Computed values

## polar orthorhombic (Pca21) HfO$_2$ with La on 6.25% of the cation sites and compensating vacancies on 1.56% of the O sites, clamped to the polar phase's (001) plane at 0% biaxial strain, in its own lowest orientation, one quasi-random Hf30La2O63 cell
r2SCAN+rVV10 results
average Bader charge per La atom: 2.14 e
average Bader charge per Hf atom: 2.73 e
average Bader charge per O atom: -1.36 e

## bare Rh(111) slab, surface Rh atom (bonded to H and 9 Rh, and to N of the adsorbate; 0.1 Å above the adsorbate-free surface's top heavy atom) beside the adsorbed product of the step NH2* → NH* + H* (earlier: NH2 is adsorbed alone), coverage 1.01 per nm²
RPBE ΔSCF on r2SCAN+rVV10 geometries results
remark: the product may have lower forms
BE(Rh 3d5/2) relative to the Fermi edge with single-line experimental calibration: 307.17 eV
ΔE$_B$(Rh 3d5/2) relative to the substrate line: -0.05 eV

## polar orthorhombic (Pca21) Hf$_{0.5}$Zr$_{0.5}$O$_2$ with Al on 3.12% of the cation sites and P on 3.12% of the cation sites, stress-free, one quasi-random Hf15Zr15AlPO64 cell
r2SCAN+rVV10 results
average effective coordination number of Al: 5.6
average bond distance of Al to its bonded neighbors: 1.961 Å
average effective coordination number of Hf: 6.4
average bond distance of Hf to its bonded neighbors: 2.119 Å
average effective coordination number of Zr: 6.5
average bond distance of Zr to its bonded neighbors: 2.135 Å

## gaseous Ta(NtBu)(NEt2), name: (tert-butylimido)(diethylamido)tantalum
G0W0@ωB97X-D3(BJ)//ωB97X-D3(BJ) results
remark: not checked against measurements
ionisation energy of occupied level 13, counted from the highest, degenerate levels grouped: 15.0 eV
ionisation energy of occupied level 14, counted from the highest, degenerate levels grouped: 15.1 eV
ionisation energy of occupied level 15, counted from the highest, degenerate levels grouped: 16.3 eV
ionisation energy of occupied level 16, counted from the highest, degenerate levels grouped: 16.7 eV
ionisation energy of occupied level 17, counted from the highest, degenerate levels grouped: 17.4 eV
ionisation energy of occupied level 18, counted from the highest, degenerate levels grouped: 19.1 eV

## non-crystalline In-Zn oxide of metal composition In:Zn = 1:1, O atom (neighbours Zn at 1.97 Å (which has 4 O), In at 2.09 Å (4 O), In at 2.16 Å (6 O), Zn at 2.23 Å (4 O); 2.84 Å from the defect) at an O vacancy (charge 0; the missing O was bonded to 3 In; nearest metals In at 2.0 Å, In at 2.3 Å, In at 2.6 Å, Zn at 3.2 Å and Zn at 3.3 Å), 1 eV broadening, energy scale calibrated to ZnO's measured peak
r2SCAN with a full core hole results
remark: such values missed their lab check; a learned potential made the glass; it may ionize in a larger cell
oxygen K-edge XAS onset (0.25 Mb cross-section threshold): 531.22 eV
centre of gravity of the oxygen K-edge X-ray absorption spectrum over 528–548 eV: 538.50 eV
O K-edge NEXAFS peak position (1st of 4): 534.5 eV
O K-edge photoabsorption peak location (no. 2 of 4): 540.3 eV
position of the 3rd of 4 oxygen K-edge X-ray absorption peaks: 544.4 eV
photon energy of the 4th of 4 absorption maxima at the oxygen K edge: 547.2 eV

## 3-atom Ir cluster on CH$_3$-terminated Si(111), with one CH$_3$ per top-layer Si atom, lowest form found, unreacted with the surface
DFT-PBEsol results
remark: the same calculation in r2SCAN+rVV10 missed its lab check; may include a change of the surface itself; an atom lies within the surface; includes the cost of raising sunken adatoms to the surface; rests on an intact structure that is metastable against reacting with the surface
E$_b$/n relative to isolated adatoms (positive = attractive): -2.88 eV

## gaseous BMe3(PMe3)⁺, doublet, cation of: trimethyl(trimethylphosphine)boron
ωB97X-D3(BJ) results
maximum Hirshfeld spin population on a single CH3 ligand: 0.68
Hirshfeld-integrated spin density ρ$_s$ on the PMe3 group: 0.05

## gaseous CH2=NH, name: methanimine
binary-encounter-Bethe (BEB) theory on G0W0 levels//ωB97X-D3(BJ) results
remark: not checked against measurements
Maxwellian EII rate coefficient at kT_e = 2 eV: 7.9e-17 m³/s
Maxwellian EII rate coefficient at kT_e = 3 eV: 7.5e-16 m³/s
Maxwellian EII rate coefficient at kT_e = 5 eV: 5.4e-15 m³/s
Maxwellian EII rate coefficient at kT_e = 10 eV: 3.1e-14 m³/s

## a single Ru adatom at an A step (with a square microfacet) of Pd(111)
RPBE results
remark: the same calculation in r2SCAN+rVV10 missed its lab check on barriers; the adatom is metastable, as it's lower once it enters or rearranges the surface; the slab's magnetism may be an artefact
migration barrier on the upper terrace, by hopping: 0.085 eV
step-edge diffusion barrier (hopping along the step's foot): 0.568 eV
step-descent barrier by hopping, from the upper step edge: 0.648 eV
additional step-edge barrier for hopping down, taken as descent saddle energy minus terrace saddle energy: 0.640 eV
push-out barrier for step descent, from the upper edge: 0.011 eV
Ehrlich–Schwöbel barrier via atomic exchange (saddle-point energy at the step minus that on the terrace): 0.003 eV

## rutile SnO$_2$, Ir-for-Sn substitution (Ir$_{Sn}$), in its lowest form at each charge
DFT-HSE06 results
remark: the supercell may bias an open shell's anisotropy; not checked against measurements
ΔE$_f$ (q = 0) at a hydrostatic volume change ΔV/V$_0$ = -1.5%: -80 meV
ΔE$_f$ (q = 0) at a hydrostatic volume change ΔV/V$_0$ = +1.5%: 78 meV
change in defect formation energy at -2% biaxial strain in the (001) plane for charge state 0: -176 meV
change in defect formation energy at +2% biaxial strain in the (001) plane for charge state 0: 171 meV
formation energy change ΔE$_{form}$ of the defect in charge state 0 (uniaxial stress ∥ [100], -1% strain): -18 meV
formation energy change ΔE$_{form}$ of the defect in charge state 0 (uniaxial stress ∥ [100], +1% strain): 18 meV

## hydroxylated monoclinic HfO2(-111), with 2.3 terminal OH, 2.3 bridging OH and 2.3 H2O per nm², N atom (bonded to 2 C and Hf; N-C 1.44 to 1.46 Å, N-Hf 2.04 Å) of intact adsorbed Hf(NMe2)4, coverage 0.76 per nm²
HSE06 ΔSCF on r2SCAN+rVV10 geometries results
remark: its lab check passed, but had no case like this; at best metastable, as a reacted form is lower; a bond of the surface opens
BE(N 1s) relative to E$_{vac}$ of the surface prior to adsorption (single-line experimental calibration): 402.42 eV

## hexagonal WC [#187], diffusion of interstitial S, at rest S takes a site of C and pushes that atom out, at the highest saddle for diffusion in three dimensions, S next to 3 W and 6 C
DFT-r2SCAN results
remark: rough, from a coarse k-mesh
Ω$_{rel}$: 17.9 Å3

## near-interface oxygen vacancy in a-Al$_2$O$_3$/a-InGaZnO$_4$, 0.4 Å into the amorphous Al2O3 from interface 2
DFT-r2SCAN results
remark: one site in one model; a metastable level in HSE06; includes a wider rearrangement of the stack; the same calculation in HSE06 missed its lab check
thermodynamic charge-state transition energy (+1/0) measured from the valence band top of amorphous InGaZnO$_4$: 1.49 eV

## interstitially incorporated Ir in amorphous AlN, Fermi level at mid-gap
DFT-r2SCAN results
remark: not checked against measurements; a learned potential made the glass
most stable charge state: 0.00 e

## triclinic Ge$_4$SeS$_3$ [#2], P at an interstitial site (P$_{i}$), an ordered alloy, with the pure elements as reservoirs
rev-vdW-DF2 with HSE06 band edges results
remark: a lower state may be missing; not checked against measurements
defect formation energy at mid-gap: 1.09 eV
thermodynamically stable charge state at E$_F$ = E$_{VBM}$ + E$_g$/2: -1 e

## 4H-SiC [P63mc], Ti on Si's site next to interstitial F, 4H polytype, charge 0, spin 1/2, on the quasi-cubic site of Si, about Cs symmetry, nucleus: Ti with 1 F at 1.87 Å, 4 C at 1.99 to 2.20 Å and 3 Si at 2.53 to 2.58 Å, part of the defect and with the most spin
PBEsol on HSE06 geometries results
remark: not checked against measurements; this charge is never the stable one
⁴⁷Ti QCC: -16.1 MHz

## wurtzite GaN [#186], N–B defect pair (N$_{i}$–B$_{Ga}$), charge -1, Cs symmetry, local vibrational mode: the highest of 10, shared by the defect's N and B
DFT-r2SCAN results
mode kinetic energy fraction on the defect N: 0.56
mode kinetic energy fraction on the defect B: 0.36
fraction of the mode's kinetic energy on one N atom 1.48 Å from the defect N atom: 0.07
angle between the c axis and the displacement of the defect N atom: 78 °

## amorphous Ga-Zn oxide (Ga:Zn = 1:5), Zn atom (bonded to 4 O at 1.93 to 2.15 Å), defect-free, quenched sample 4
HSE06 on r2SCAN geometries results
remark: such values missed their lab check; a learned potential made the glass
⁶⁷Zn quadrupolar coupling constant C_Q: -21.3 MHz

## bond scission in adsorbed SiHI$_3$ yielding SiHI$_2$* + I* on the Si/Ti-terminated (131) plane of the C54 polymorph of TiSi$_2$ (Miller indices for a < b < c)
r2SCAN+rVV10//rev-vdW-DF2 results
remark: not checked against measurements
reaction energy at infinite separation of the adsorbed species: -1.13 eV

## WO$_3$ glass, reaction W-O + H2O → W-OH + H-O of one molecule with one W-O bond, at one 1.83 Å bond picked as typical, with the attacked W bonded to 6 O, and the leaving O to 2 W at an angle of 112° to the bond
r2SCAN on r2SCAN+rVV10 geometries results
remark: barely checked against measurements; a learned potential made the glass; its cells are open ones, with large voids; probably about 0.2 eV too low, to judge by coupled cluster on molecules; the search is unsure in glasses with a metal; the attacked bond doesn't fully break
E(TS) − E(free molecule) − E(empty glass): 0.56 eV

## O vacancy near the interface of HfO2/SiO2 on Si(001) (model 2), 1.0 Å into the amorphous SiO2 from interface 3, the second interface of SiO2 with HfO2, at a site bonded to 2 Si
TASK results
remark: one site in one model; not converged with the cell's size; the same calculation in HSE06 missed its lab check
effective electron correlation energy, U_eff, of the defect in charge state +1: -1.07 eV

## tetragonal NbAl$_3$ [#139], vacancy-assisted Mn migration, on Al's site, paired with a vacancy of Al, rich limits set by the pure elements or spontaneous vacancies, ignoring other compounds
optB86b-vdW on r2SCAN geometries results
remark: the same calculation in r2SCAN missed its lab check; diffusion in real samples may be far faster
diffusion activation energy at the equilibrium vacancy concentration under Nb-rich conditions: 2.87 eV
diffusion activation energy at the equilibrium vacancy concentration under Al-rich conditions: 3.43 eV

## polar α-In$_2$Se$_3$-type monolayer In$_2$Te$_3$ covered with a monolayer of SnS$_2$, 2×2 on √3×√3 cells, rotated by 30°, the polar layer strained to fit, the polar layer's dipole away from SnS2, which lies on its sixfold side
rev-vdW-DF2 results
remark: not checked against measurements; rough, as the gap is nearly or fully closed; sensitive to the choice of valence shells
E$_b$: 13.63 meV/Å^2
spacing of the atomic planes bounding the van der Waals gap: 3.400 Å

## non-crystalline In-Ga oxide of metal composition In:Ga = 2:1, O atom (bonded to 2 In and 1 Ga; to 3 In and 1 Ga without the defect; 2.47 Å from the defect) at interstitial H (charge +1; as a hydroxyl; nearest metals In at 2.5 Å, In at 2.6 Å, In at 2.8 Å, Ga at 2.9 Å and In at 3.0 Å)
DFT-r2SCAN results
remark: such values missed their lab check; a learned potential made the glass; includes a lasting rearrangement of the glass
electric quadrupole coupling constant C_Q of the O-17 nucleus: -3.05 MHz
electric field gradient asymmetry parameter: 0.61